DFT results

* PdB₂O₄ (I4̄2d), self-trapped electron: r²SCAN E_ST 0.31 eV, level position below the CBM 0.90 eV, lattice distortion energy 0.59 eV, barrier height for site-to-site hopping 0.17 eV
* dizinc stannate (Cmmm), self-trapped hole: r²SCAN E_ST 0.55 eV, energy level above the valence band maximum 1.39 eV, lattice distortion energy 0.84 eV
* Ag2GaBSe4 (I-4), self-trapped electron: r²SCAN (remark: no self-trapped carrier was found) E_ST 0.00 eV
* rhombohedral yttrium oxide fluoride, self-trapped hole: r²SCAN E_ST 0.97 eV, energy level above the valence band maximum 2.65 eV, lattice distortion energy 1.68 eV, barrier height for site-to-site hopping 0.15 eV
* NbRhGe (F4̄3m), self-trapped electron: r²SCAN (remark: no self-trapped carrier was found) E_ST 0.00 eV
* BaMo₄O₈(PO₄)₂ (I4̄2m), self-trapped electron: r²SCAN E_ST 0.57 eV, level position below the CBM 1.39 eV, lattice distortion energy 0.82 eV
* CdZn₃S₄ (P4̄3m), self-trapped hole: r²SCAN (remark: no self-trapped carrier was found) E_ST 0.00 eV
* CdAlSbTe (R3m), self-trapped hole: r2SCAN+rVV10 (remark: no self-trapped carrier was found) E_ST 0.00 eV
* MgCd3O4 (P-43m), self-trapped electron: r²SCAN (remark: no self-trapped carrier was found) E_ST 0.00 eV
* Mg₄HgS₅ (R3m), self-trapped electron: r²SCAN (remark: no self-trapped carrier was found) E_ST 0.00 eV
* Al2O3 (Pbcn), self-trapped hole: r²SCAN E_ST 1.03 eV, energy level above the valence band maximum 2.77 eV, lattice distortion energy 1.74 eV
* K2CdO2 (Pbcn), self-trapped hole: r²SCAN E_ST 0.46 eV, energy level above the valence band maximum 1.09 eV, lattice distortion energy 0.63 eV